Compound; Case; Method; Remark; Smallest bonded Ta–Cl distance [Å]; Longest Ta-Cl bond distance [Å]; Ta–O bond length to the surface [Å]; Height h above the top non-H atom of the adsorbate-free slab [Å]
amorphous SiO2 with a surface Si-CH3 density of 4.1 nm⁻²; Ta atom (bonded to 5 Cl, and to O of the surface) of intact adsorbed TaCl5, θ = 0.69 nm⁻²; r2SCAN+rVV10; one small patch, and a learned potential made the glass; 2.25; 2.34; 2.50; 1.5